Calculated properties

[TASK] vacant O site near the boundary between non-crystalline Al2O3 and non-crystalline In3GaZn2O8, layer: amorphous In3GaZn2O8, distance from interface 2: 6.7 Å, bonded atoms: 4 In (remark: one site in one model; shallow levels aren't counted; the defect moves or rebonds away from this site; a lower structure may be missing): energetically favored charge state with the Fermi level at the top of the valence band of amorphous In3GaZn2O8 = 2 e, most stable charge state when E_F lies at the CBM of a-In3GaZn2O8 = 0.00 e
[TASK] an O vacancy with 2 N in place of 2 O beside it near the interface of amorphous HfO2 on amorphous In3GaZn2O8, 0.5 Å into the amorphous In3GaZn2O8 from interface 1 (remark: one site in one model; shallow levels aren't counted; the defect moves or rebonds away from this site; a nearby site is lower; a lower state of another sort isn't counted): energetically favored charge state with the Fermi level at the top of the valence band of amorphous In3GaZn2O8 = 4 e, most stable charge state when E_F lies at the CBM of a-In3GaZn2O8 = -2 e